Simulation summary

| Compound | Space group | Case | Theory | Remark | Result | experimental value |
|---|---|---|---|---|---|---|
| A15 Nb3Ga | Pm-3n | - | PBEsol | - | density of electronic states g(E) within roughly 0.4 eV on either side of the Fermi level 1.271 states/eV per atom | - |
| alpha-tin(II) oxide | - | Sb-on-Sn substitution (Sb(Sn)), Sb doping level: 6.25% | LDA | - | density of electronic states g(E) within roughly 0.4 eV on either side of the Fermi level 0.062 states/eV per atom | - |
| Mo₃CrN₄ | P3̄m1, No. 164 | In-on-Cr substitution (In(Cr)), substitution level 1/4 | PBEsol | - | density of electronic states g(E) within roughly 0.4 eV on either side of the Fermi level 0.482 states/eV per atom | - |
| SrGaAl₂As | P3m1, No. 156 | - | r2SCAN | - | density of electronic states g(E) within roughly 0.4 eV on either side of the Fermi level 0.208 states/eV per atom | - |
| NbMoAl₁₀ | R3̄, No. 148 | Sn-on-Al substitution (Sn(Al)) (next to 9 Al and 3 Mo), substitution level 1/40 | r2SCAN | - | density of electronic states g(E) within roughly 0.4 eV on either side of the Fermi level 0.208 states/eV per atom | - |
| RuIrO₄ | Cmmm, No. 65 | -1.5% biaxial strain in the (100) plane, {110} in the parent tetragonal cell | PBEsol | - | density of electronic states g(E) within roughly 0.4 eV on either side of the Fermi level 0.487 states/eV per atom | - |
| ordered NbW₀.₅Mo₀.₅ | P2/m, No. 10 | Sc-on-Nb substitution (Sc(Nb)), Sc doping level: 25% | PBE | - | density of electronic states g(E) within roughly 0.4 eV on either side of the Fermi level 0.955 states/eV per atom | - |
| Hf5C3N2 | C2/m | - | LAK | - | density of electronic states g(E) within roughly 0.4 eV on either side of the Fermi level 0.207 states/eV per atom | - |
| Au (gold) | Fm3̄m, No. 225 | - | PBE | - | density of electronic states g(E) within roughly 0.4 eV on either side of the Fermi level 0.305 states/eV per atom; direction-averaged Drude plasma frequency 8.896 eV; ρ0λ averaged over transport directions 8.459 10⁻¹⁶ Ω m² | plasma energy = 9.03 eV |
| Fe3CoB4 | Amm2 | Mn substituting for Fe (site 1 of 2), 1 in 9 | PBEsol | - | density of electronic states g(E) within roughly 0.4 eV on either side of the Fermi level 0.707 states/eV per atom; spin polarization near EF -39.74 %; net spin magnetization integrated over the cell 9.866 μ_B; maximum atom-resolved spin moment 1.781 μ_B | - |
| ThAu2Al2 | Cmme | Cu substituting for Au (5-fold site), 1 in 12 | r2SCAN+D3(BJ) | - | density of electronic states g(E) within roughly 0.4 eV on either side of the Fermi level 0.371 states/eV per atom | - |
| NbWSSe3 | P3m1 | Ta substituting for W, 1 in 4 | revTPSS | doubtful | density of electronic states g(E) within roughly 0.4 eV on either side of the Fermi level 0.483 states/eV per atom | - |